DFT results

CsTaF6 in R-3, no. 148, temperature: 300 by Boltzmann equation in PET-MAD, on a structure that the potential relaxed and DFT didn't => mode-averaged relative phonon linewidth ⟨Γ/ω⟩ (MLFF + BTE, 300 K) 22.91 %
Tl3TaSe4 in I-43m, no. 217, temperature: 300 by Boltzmann equation in PET-MAD, on a structure that the potential relaxed and DFT didn't => mode-averaged relative phonon linewidth ⟨Γ/ω⟩ (MLFF + BTE, 300 K) 12.22 %
CdZn2As2 in P42/nmc, temperature: 300 by Boltzmann equation in PET-MAD, on a structure that the potential relaxed and DFT didn't => mode-averaged relative phonon linewidth ⟨Γ/ω⟩ (MLFF + BTE, 300 K) 17.58 %
SrLaScHfO6 in R3, no. 146, temperature: 300 by Boltzmann equation in PET-MAD, on a structure that the potential relaxed and DFT didn't => mode-averaged relative phonon linewidth ⟨Γ/ω⟩ (MLFF + BTE, 300 K) 8.22 %
KNa2P9 in P1, no. 1, temperature: 300 by Boltzmann equation in PET-MAD, on a structure that the potential relaxed and DFT didn't => mode-averaged relative phonon linewidth ⟨Γ/ω⟩ (MLFF + BTE, 300 K) 13.45 %
Tl6TeO12 in R-3, temperature: 300 by Boltzmann equation in PET-MAD, on a structure that the potential relaxed and DFT didn't => mode-averaged relative phonon linewidth ⟨Γ/ω⟩ (MLFF + BTE, 300 K) 3.60 %, off-diagonal fraction κOD/κL at 300 K (phonon Boltzmann transport, MLFF) 15.00 %, 4ph share of the total scattering rate of heat-carrying phonons at 300 K (phonon BTE with an ML potential) 10.0 %, phonon mean-free-path at a normalised accumulated thermal conductivity of 0.5 at 300 K (Peierls–Boltzmann equation, ML interatomic potential) 46.3 nm
PbLuCuSe3 in Pnma, temperature: 300 by Boltzmann equation in PET-MAD, on a structure that the potential relaxed and DFT didn't => mode-averaged relative phonon linewidth ⟨Γ/ω⟩ (MLFF + BTE, 300 K) 8.22 %
CsCuF3 in I4/mcm, no. 140, temperature: 300 by Boltzmann equation in PET-OMat, on a structure that the potential relaxed and DFT didn't => mode-averaged relative phonon linewidth ⟨Γ/ω⟩ (MLFF + BTE, 300 K) 5.08 %, off-diagonal fraction κOD/κL at 300 K (phonon Boltzmann transport, MLFF) 10.98 %, 4ph share of the total scattering rate of heat-carrying phonons at 300 K (phonon BTE with an ML potential) 18.5 %, phonon mean-free-path at a normalised accumulated thermal conductivity of 0.5 at 300 K (Peierls–Boltzmann equation, ML interatomic potential) 3.2 nm
BaBi4Si3O13 in P6_3, no. 173, temperature: 300 by Boltzmann equation in PET-MAD, on a structure that the potential relaxed and DFT didn't => mode-averaged relative phonon linewidth ⟨Γ/ω⟩ (MLFF + BTE, 300 K) 12.32 %
KNa5V2O2S6 in P2_1, no. 4, temperature: 300 by Boltzmann equation in PET-MAD, on a structure that the potential relaxed and DFT didn't => mode-averaged relative phonon linewidth ⟨Γ/ω⟩ (MLFF + BTE, 300 K) 10.35 %
Tl2SiTe4 in P2_1/c, no. 14, temperature: 300 by Boltzmann equation in PET-MAD, on a structure that the potential relaxed and DFT didn't => mode-averaged relative phonon linewidth ⟨Γ/ω⟩ (MLFF + BTE, 300 K) 11.81 %
Rb2CdGeSe4 in Pca2_1, no. 29, temperature: 300 by Boltzmann equation in PET-MAD, on a structure that the potential relaxed and DFT didn't => mode-averaged relative phonon linewidth ⟨Γ/ω⟩ (MLFF + BTE, 300 K) 9.26 %
Cs2CdGeTe4 in C2/c, no. 15, temperature: 300 by Boltzmann equation in PET-MAD, on a structure that the potential relaxed and DFT didn't => mode-averaged relative phonon linewidth ⟨Γ/ω⟩ (MLFF + BTE, 300 K) 11.34 %
K6CdTl6In6 in R-3m, no. 166, temperature: 300 by Boltzmann equation in PET-MAD, on a structure that the potential relaxed and DFT didn't => mode-averaged relative phonon linewidth ⟨Γ/ω⟩ (MLFF + BTE, 300 K) 9.94 %
YOF in P4/n, temperature: 300 by Boltzmann equation in PET-MAD, on a structure that the potential relaxed and DFT didn't => mode-averaged relative phonon linewidth ⟨Γ/ω⟩ (MLFF + BTE, 300 K) 8.15 %
Cs3NaSrW3O12 in Ia-3, no. 206, temperature: 300 by Boltzmann equation in PET-MAD, on a structure that the potential relaxed and DFT didn't => mode-averaged relative phonon linewidth ⟨Γ/ω⟩ (MLFF + BTE, 300 K) 11.80 %
ε-TiO, temperature: 300 by Boltzmann equation in PET-OMat, on a structure that the potential relaxed and DFT didn't => mode-averaged relative phonon linewidth ⟨Γ/ω⟩ (MLFF + BTE, 300 K) 0.36 %, off-diagonal fraction κOD/κL at 300 K (phonon Boltzmann transport, MLFF) 0.48 %, 4ph share of the total scattering rate of heat-carrying phonons at 300 K (phonon BTE with an ML potential) 3.4 %, phonon mean-free-path at a normalised accumulated thermal conductivity of 0.5 at 300 K (Peierls–Boltzmann equation, ML interatomic potential) 82.5 nm
Li3TaTe4 in P-43m, no. 215, temperature: 300 by Boltzmann equation in PET-MAD, on a structure that the potential relaxed and DFT didn't => mode-averaged relative phonon linewidth ⟨Γ/ω⟩ (MLFF + BTE, 300 K) 12.07 %
KFeS2 in C2/c, no. 15, temperature: 300 by Boltzmann equation in PET-OMat, on a structure that the potential relaxed and DFT didn't => mode-averaged relative phonon linewidth ⟨Γ/ω⟩ (MLFF + BTE, 300 K) 4.60 %, off-diagonal fraction κOD/κL at 300 K (phonon Boltzmann transport, MLFF) 12.00 %, 4ph share of the total scattering rate of heat-carrying phonons at 300 K (phonon BTE with an ML potential) 19.0 %, phonon mean-free-path at a normalised accumulated thermal conductivity of 0.5 at 300 K (Peierls–Boltzmann equation, ML interatomic potential) 2.9 nm
CsNiO2 in C2/c, no. 15, temperature: 300 by Boltzmann equation in PET-OMat, on a structure that the potential relaxed and DFT didn't => mode-averaged relative phonon linewidth ⟨Γ/ω⟩ (MLFF + BTE, 300 K) 28.43 %
Tl2Ag4La2Y2Te9 in C2/m, no. 12, temperature: 300 by Boltzmann equation in PET-MAD, on a structure that the potential relaxed and DFT didn't => mode-averaged relative phonon linewidth ⟨Γ/ω⟩ (MLFF + BTE, 300 K) 8.22 %
NdCr4O12 in P213, temperature: 300 by Boltzmann equation in PET-OMat, on a structure that the potential relaxed and DFT didn't => mode-averaged relative phonon linewidth ⟨Γ/ω⟩ (MLFF + BTE, 300 K) 14.30 %